Calculated properties

GGA-PBEsol gives the (001) surface of MoPt2 in Immm (8.3 Å film) a specific surface energy of 2.7 J m-2. GGA-PBE predicts that the (110) face of ordered Hf₀.₅Ti₀.₅N in P4/mmm, tetragonal (8.7 Å film) (remark: doubtful: it includes the strain energy of another functional's geometry) has a specific surface energy of 1.3 J m-2. PET-OMat-S (machine-learned potential) predicts that the (010) face of monoclinic C₂Ca-II (6.1 Å film) has a specific surface energy of 0.9 J m-2. GGA-PBE predicts that the (10-10) face of hcp Y in P6₃/mmc, hexagonal (9.3 Å film) (remark: doubtful: it includes the strain energy of another functional's geometry) has a specific surface energy of 1.0 J m-2. GGA-PBEsol predicts that the (11-20) face of BeCdSe₃Zn in P3m1, trigonal (7.9 Å film) has a specific surface energy of 0.3 J m-2. MACE-MPA-0 (machine-learned potential) gives the (100) face of Al₂CoNi in P2₁, monoclinic (9.1 Å film) a specific surface energy of 1.9 J m-2. GGA-PBEsol predicts that the (11-20) surface of ZrTaC2 in R-3m (9.6 Å film) has a specific surface energy of 3.6 J m-2. r2SCAN meta-GGA gives the (010) face of Cd₂HgSeTe₂ in Imm2, orthorhombic (4.6 Å film) (remark: doubtful: it includes the strain energy of another functional's geometry) a specific surface energy of 0.2 J m-2. GGA-PBE gives the (001) surface of W2Mo in Fmmm (20.2 Å film) a specific surface energy of 3.2 J m-2. GGA-PBE predicts that the (100) face of Al₂Cu in C2/m, monoclinic (13.4 Å film) has a specific surface energy of 0.9 J m-2. GGA-PBE predicts that the (111) face of δ-H₂Ti (12.8 Å film) has a specific surface energy of 1.3 J m-2. MACE-MPA-0 (machine-learned potential) gives the (010) face of C₄MoNbZr₂ in C2/m, monoclinic (8.0 Å film) a specific surface energy of 2.7 J m-2.